Formula; Symmetry; Functional; Result
Ag₂SiF₈; C2/m; r2SCAN; "m*_DOS (electrons) 6.6 mₑ; effective conduction band density of states (300 K) 4.3e+20 cm⁻³; E(next same-spin CB) − E(lowest CB) 0.11 eV; effective hole mass 3.0 mₑ; hole density-of-states effective mass 7.9 mₑ; hole effective density of states (Nv) at 300 K 5.6e+20 cm⁻³"
CoAs₂Te₂O₁₀; P1̄; r²SCAN+U; "m*_DOS (electrons) 1.1 mₑ; effective conduction band density of states (300 K) 3e+19 cm⁻³; E(next same-spin CB) − E(lowest CB) 0.01 eV; effective hole mass 12 mₑ; hole density-of-states effective mass 7.7 mₑ; hole effective density of states (Nv) at 300 K 5.4e+20 cm⁻³"
Eu(H₂PO₄)₂; P1; r²SCAN+rVV10; "m*_DOS (electrons) 0.31 mₑ; effective conduction band density of states (300 K) 4.4e+18 cm⁻³; E(next same-spin CB) − E(lowest CB) 1.69 eV; exchange splitting between the conduction band minima of the two spin channels 0.14 eV; hole density-of-states effective mass 45 mₑ; hole effective density of states (Nv) at 300 K 7.6e+21 cm⁻³"
Lu₂W₃O₁₂; Pbcn; r2SCAN; "m*_DOS (electrons) 3.3 mₑ; effective conduction band density of states (300 K) 1.5e+20 cm⁻³; energy difference between the first and second conduction bands 0.00 eV; hole density-of-states effective mass 21 mₑ; hole effective density of states (Nv) at 300 K 2.4e+21 cm⁻³; ΔE(VB1–VB2) 0.00 eV"
C18H38N4O8; P-1; r²SCAN+rVV10; "m*_DOS (electrons) 4.7 mₑ; effective conduction band density of states (300 K) 2.6e+20 cm⁻³; energy difference between the first and second conduction bands 0.02 eV; effective hole mass 9.0 mₑ; hole density-of-states effective mass 12 mₑ; hole effective density of states (Nv) at 300 K 1e+21 cm⁻³"
tetragonal perovskite SrTaO₂N; -; r2SCAN; "m*_DOS (electrons) 0.99 mₑ; effective conduction band density of states (300 K) 2.5e+19 cm⁻³; energy difference between the first and second conduction bands 0.01 eV; effective hole mass 0.41 mₑ; hole density-of-states effective mass 0.88 mₑ; hole effective density of states (Nv) at 300 K 2.1e+19 cm⁻³"
SrMgSn₂Se₄; P2/m; r²SCAN+rVV10; "m*_DOS (electrons) 0.35 mₑ; effective conduction band density of states (300 K) 5.2e+18 cm⁻³; energy difference between the first and second conduction bands 1.11 eV; effective hole mass 0.29 mₑ; hole density-of-states effective mass 0.28 mₑ; hole effective density of states (Nv) at 300 K 3.7e+18 cm⁻³"
Li8MnO6; R-3; r²SCAN+U; "m*_DOS (electrons) 4.7 mₑ; effective conduction band density of states (300 K) 2.5e+20 cm⁻³; E(next same-spin CB) − E(lowest CB) 0.19 eV; exchange splitting between the conduction band minima of the two spin channels 1.08 eV; effective hole mass 3.4 mₑ; hole density-of-states effective mass 3.8 mₑ"